Calculated properties

r2SCAN+rVV10 predicts that the (0001) surface of Si2Te3 (P-31m, No. 162) has a surface formation energy of 0.16 J m-2. r2SCAN+rVV10 predicts that the (0001) surface of TaNb3In2C2 (P3m1, No. 156) has a surface formation energy of 2.13 J m-2. DFT (LDA) gives the (10-12) surface of La5Pb3 (P63/mcm, No. 193) a surface formation energy of 0.85 J m-2. r2SCAN+U predicts that the (110) surface of CoTi2O5 (Cmcm) has a surface formation energy of 0.90 J m-2.